PBE0-D3(BJ)/SMD//B3LYP-D4 predicts that aqueous Si–N cleavage of the Si(OH)2F-NHSiH3 cluster model of SiN_x with water as the reactant and NH3 as the promoter (3 further explicit waters, etchant at 1 mol/L, associative path) (remark: this method missed its lab check) has a Gibbs free energy of association of the separated reactants into the reactant complex at 25 °C of 0.0 kJ mol⁻¹, a G_rel of the Si–O bond-forming, H-transfer transition state TS1 (25 °C, zero at separated reactants) of 39.6 kJ mol⁻¹, a relative Gibbs energy of intermediate 1 (adduct, 25 °C, separated reactants = 0) of 13.3 kJ mol⁻¹, a relative Gibbs energy of TS2 (hydrogen transfer, 25 °C, separated reactants as zero) of 21.8 kJ mol⁻¹, a second-intermediate free energy referenced to the free reactants (adduct, 25 °C) of 8.7 kJ mol⁻¹ and a free energy of the third transition state (Si-N bond breaking) with respect to the isolated reactants at 25 °C of 15.3 kJ mol⁻¹. r2SCAN-D4/SMD//B3LYP-D4 predicts that H2O2(aq) oxidation of the Si–C bond of the SiC or SiCO cluster model Si(OH)F2–CH2SiH3 (3 further explicit waters, etchant at 1 mol/L, multistep oxidation) (remark: this method missed its lab check) has a Gibbs free energy of association of the separated reactants into the reactant complex at 25 °C of 16.5 kJ mol⁻¹, a G(adduct intermediate) − G(separated reactants) at 25 °C of 47.0 kJ mol⁻¹, a second-transition-state Gibbs free energy relative to the reactant asymptote, C-O forms, Si-C breaks, O-O breaks and H transfer, 25 °C of 80.2 kJ mol⁻¹ and a relative Gibbs energy of the post-reaction complex (25 °C, separated reactants as zero) of -301.4 kJ mol⁻¹.